DFT results

formula & symmetry & case & method & remark & result \\
\hline
reidite (ZrSiO4) & I4_1/a, No. 88 & C-for-O substitution, 1 out of 16 & optPBE-vdW & doubtful: it includes the strain energy of another functional's geometry & energy of substitution 8.5 eV \\
AuBi2Sb & R-3m, No. 166 & neutral Sb vacancy, 28-atom cell, chemical potentials of the pure elements & DFT (PBEsol) & - & formation energy 0.6 eV \\
Na3PoF & Pm-3m, No. 221 & neutral F vacancy, supercell of 40 atoms & DFT (r2SCAN) & doubtful: the moment doesn't fit the electron count, so bands are partly filled on this k-mesh & net spin magnetisation per cell 0.750 μ_B; highest spin moment of any atom 0.011 μ_B \\
Ag3Al & P-6m2 & (11-20) surface, 5.8 Å film & AM05 & doubtful: it includes the strain energy of another functional's geometry & surface energy σ 1.3 J/m^2 \\
AgCu8 & R-3 & (10-11) surface, 3.8 Å film & DFT (PBEsol) & - & surface energy σ 1.9 J/m^2 \\
SnZrS3(010) slab & Pnma, No. 62 & film 3.7 angstroms in thickness & DFT (r2SCAN) & - & CBM depth below vacuum 4.1 eV \\
CaMnF6 & C2/m & (010) surface, 14.3 Å film & DFT (LDA) & - & magnetic moment per atom 0.4 μB per atom \\
ordered Hg0.6Zn0.4Te(100) slab & Imm2, No. 44 & film 8.9 angstroms in thickness & hybrid DFT (HSE06) & - & theoretical Eg 1.7 eV \\
IrRh(001) slab & Pmmn, No. 59 & film 10.8 angstroms in thickness & DFT (r2SCAN) & - & mean nearest-neighbour distance 2.627 Å; geometric slab thickness excluding atomic radii 9.243 Å; minimum interatomic distance 2.590 Å \\
Mg6In2Ga & P-62m & neutral C interstitial, 27-atom cell & LAK & doubtful & density of states within about 0.4 eV of the Fermi energy 0.330 states/eV per atom \\
Co2Al3 & R-3m & - & DFT (r2SCAN) & - & density of states within about 0.2 eV of the Fermi energy 0.585 states/eV per atom; near-EF spin polarization -47.87 %; highest spin moment of any atom 1.089 μ_B \\
PdPt2Sb2 & R-3m, No. 166 & In-for-Sb substitution, 1 out of 14 & r2SCAN+SOC & - & density of states within about 0.4 eV of the Fermi energy 0.393 states/eV per atom \\
Pb8SSe3Te4 & R-3m & - & DFT (r2SCAN) & - & unit-cell parameter a 8.953 Å; lattice parameter c 21.91 Å \\
LiSrP & P6_3/mmc, No. 194 & - & hybrid DFT (HSE06) & - & enthalpy of formation -1.1 eV/atom \\
InGaAl2N4 & I-42m & Mg substituting for Al, 1 in 8 & DFT (r2SCAN) & - & net spin magnetisation per cell 0.940 μ_B; highest spin moment of any atom 0.133 μ_B \\
Y3ZnGa2 & - & (110) slab, t ≈ 10 Å, outermost Ga atoms replaced with Sn & DFT (PBEsol) & - & mean nearest-neighbour distance 2.999 Å; thickness d from the bottommost to the topmost atom 8.221 Å; nearest-neighbour separation between a substitutional atom and the host film 3.023 Å \\